Computed values

- CoErIr4 in Cmmm, P = 10 GPa: PBEsol magnetic moment per atom 0.44 μB/atom
- RuF2I2 in Cmmm: LDA magnetic moment per atom 0.00 μB/atom